[r2SCAN+rVV10] amorphous Si3N4 with 4.3 NH2 and 4.3 NH per nm², reaction N-H* + Mo(NMe2)4 → N-Mo(NMe2)3* + HNMe2 (Mo(NMe2)4 = tetrakis(dimethylamido)molybdenum) at a full inhibitor layer of acetic acid (bound by AcOH + NH2* → C2H3O2* + NH3; 4.3 per nm²), 1.16 nm² cell (remark: one patch of a glass that a learned potential made; the slab has a lower form): Bader net atomic charge of the reacting H at the saddle point = 0.51 e, Bader net atomic charge of the reacting Mo at the saddle point = 1.97 e
[r2SCAN+rVV10] hydroxylated m-HfO2(-111) with 2.3 terminal and 2.3 bridging OH groups per nm², reaction O-H* + GaEt3 → O-GaEt2* + C2H6 (first ligand exchange), cell cross-section 1.31 nm² parallel to the surface (remark: other bonds change too): Bader net atomic charge on the reacting H atom, transition state = 0.48 e, Bader net atomic charge on the reacting Ga atom, transition state = 1.44 e, Bader net atomic charge on the reacting C atom, transition state = -0.43 e
[r2SCAN+rVV10] a-SiO2 (4.1 OH/nm²), reaction O-H* + RuO4 → O-RuO3(OH)* at a full inhibitor layer of butanoic acid (bound by nPrCOOH + OH* → C4H7O2* + H2O; 3.4 per nm²), cell footprint 1.45 nm² (remark: an unconfirmed saddle; one patch of a glass that a learned potential made; the slab has a lower form): Bader net atomic charge of the reacting H at the saddle point = 0.65 e, Bader net atomic charge of the reacting Ru at the saddle point = 2.42 e